Computed values

We ran HSE on Y₂PtAg [Amm2] and found that its density of states within about 0.2 eV of the Fermi level is 0.517 states/eV per atom and its mean Fermi velocity is 5.317 10⁵ m/s.
We ran vdW-DF2 on TiPtHg [P4/nmm] (same cell size and shape as TiPtAu) and found that its density of states within about 0.2 eV of the Fermi level is 0.959 states/eV per atom.
We ran WC on Ca₂P [Pnnm] (same cell size and shape as Sr₂P) and found that its density of states within about 0.2 eV of the Fermi level is 0.949 states/eV per atom.
When YCo₂P₂ [I4/mmm] is calculated with r²SCAN, the density of states within about 0.2 eV of the Fermi level is 0.314 states/eV per atom, the spin polarisation near the Fermi level is 5.10 % and the largest spin moment on one atom is 0.855 μB.